DFT results

compound & symmetry & functional & result \\
\hline
Ti6CuSn2 & P-62m & HSEsol & computed band gap 0.0 eV \\
Cd$_2$Pd$_6$Pt$_3$Tl & C2/m, no. 12 & PBEsol & volume 16 Å³/atom \\
BaNa$_4$P$_2$ & R$\bar{3}$m, no. 166 & PBEsol & elastic constant C13 14.83 GPa; elastic constant C33 48.58 GPa; elastic constant C44 16.81 GPa; Poisson's ratio (Hill average) 0.245; longitudinal speed of sound in a polycrystal 4.495 km/s; transverse speed of sound in a polycrystal 2.613 km/s \\
ordered MgS$_{0.25}$Te$_{0.75}$ & Amm2, no. 38 & r2SCAN & formation energy -1.2 eV/atom \\